DFT results

* Ni2NdSb2 [P4/nmm]: r2SCAN average interband ε₂ between 800 and 2500 nm 32
* Mo2SrGe2C [P4/mmm]: r2SCAN average interband ε₂ between 800 and 2500 nm 22
* Sn2Ba2Ge [C2/m]: r2SCAN average interband ε₂ between 800 and 2500 nm 20
* Cu3Ba3Si2 [R-3m]: r2SCAN average interband ε₂ between 800 and 2500 nm 14
* AlZnHf2 [Amm2]: r2SCAN average interband ε₂ between 800 and 2500 nm 20
* In6IrSr [P4/mmm]: r2SCAN average interband ε₂ between 800 and 2500 nm 33
* TlPd5P [P4/mmm]: r2SCAN average interband ε₂ between 800 and 2500 nm 45
* LaNiRhSnAs [P4/nmm]: r2SCAN average interband ε₂ between 800 and 2500 nm 22
* CuPt5Pd6 [Cmmm]: r2SCAN average interband ε₂ between 800 and 2500 nm 66
* Zn6Nb2Hf [R-3m]: r2SCAN average interband ε₂ between 800 and 2500 nm 29
* Co2GeP [P21/c]: r2SCAN average interband ε₂ between 800 and 2500 nm 22
* Ga3IrBa [Imma]: r2SCAN average interband ε₂ between 800 and 2500 nm 20